Simulation summary

Compound & Symmetry & System & Functional & Remark & Result \\
\hline
GaAl3P4 & P-43m, cubic & As dopant on an Al site (As_{Al}), ordered alloy & HSE06 & - & emission width at 300 K (electron capture at charge +2) 0.29 eV \\
HfZrO4 & P2_1, monoclinic & interstitial Co (Co_{i}), ordered alloy & DD-RSH-CAM & a lower state may be missing; this method missed its lab check on levels & emission width at 300 K (hole capture at charge +1) 0.69 eV \\
ferroelectric SrBi2Ta2O9 & - & Mo dopant on a Ta site (Mo_{Ta}) & DD-RSH-CAM & - & emission width at 300 K (hole capture at charge 0) 0.76 eV \\
MgZn3Se4 & P-43m, cubic & Hf dopant on a Zn site (Hf_{Zn}), ordered alloy & HSE06 & - & emission width at 300 K (hole capture at charge +1) 0.33 eV \\
Al2SbAs & P-4m2, tetragonal & P dopant on an Al site (P_{Al}), ordered alloy & HSE06 & - & emission width at 300 K (hole capture at charge 0) 0.24 eV \\
C-type La2O3 & - & S dopant on an O site (S_{O}) & DD-RSH-CAM & - & emission width at 300 K (hole capture at charge -1) 0.58 eV \\
MgZnSe2 & P-4m2, tetragonal & Ge dopant on a Zn site (Ge_{Zn}), ordered alloy & HSE06 & a charge may not be stable & emission width at 300 K (hole capture at charge 0) 0.39 eV \\
YAl3N4 & Cm & Rh on Y's site, an ordered alloy & DD-RSH-CAM & - & emission width at 300 K (electron capture at charge +1) 0.62 eV \\